orthorhombic PbBr2 by r2SCAN shifted to the HSE06 gap+SOC → photon energy at which the direct absorption coefficient reaches 1 μm⁻¹ 3.48 eV, computed absorption onset energy minus bandgap 0.09 eV, photon energy at which the direct absorption coefficient reaches 10 μm⁻¹ 3.57 eV, 589 nm absorption coefficient due to k-conserving transitions 0.00 per μm, ideal solar cell efficiency for a 0.5 μm thick absorber with direct absorption only 1.3 %